Calculated properties

4H-SiC (P63mc), F on C's site next to a vacancy of C, 4H polytype, charge +2, C1 symmetry, atom: the defect's F, with 2 Si as neighbours by RPBE at r2SCAN's lattice -> highest local vibrational mode (LVM) frequency with only this atom allowed to move (96-site supercell, single-k-point sampling) 290 cm⁻¹